Computed values

| compound | symmetry | functional | result |
|---|---|---|---|
| Na2CdSiO4 | I-4 | r2SCAN meta-GGA | electron mass (in the ab plane) 0.46 m_e; electron mass (along c) 0.42 m_e |
| CsKLiI3 | Cmcm | r2SCAN+rVV10 | electron mass (along a) 0.33 m_e; electron mass (along c) 0.36 m_e; electron mass (along b) 0.37 m_e |